Computed values

RbTe (Pbam) / r²SCAN / average volume per atom 40.3 Å³/atom
Os₂ScPa (Fm3̄m) / r²SCAN / net magnetic moment μ 0.00 μB/atom
InRbH (R3̄m) / r²SCAN / ΔE_f -0.27 eV per atom
Ga₂Rh₃V (P3̄m1) / GGA-PBE / ΔE_f -0.53 eV per atom
HoClF₂ (P4₂/mnm) / HSE (remark: 4f levels left out) / calculated min. direct gap 7.45 eV
Tl3TaS4 (I-43m) / HSE / calculated min. direct gap 3.27 eV; vs experimental value: band gap 2.6 eV
rutile ferrous fluoride (P4₂/mnm), start: HSE06 / spin-polarised G0W0@HSE06 (with PBE+U's spin-orbit coupling added) / E_g (HSE06+G0W0+SOC) 5.45 eV / exchange splitting of the conduction band minimum from G0W0 on top of HSE06 including spin-orbit coupling 0.00 eV / energy of the lowest unoccupied d state above the CBM (G0W0 on HSE06, with SOC) 1.73 eV
LiEuP (P63/mmc) / r²SCAN / average volume per atom 20.6 Å³/atom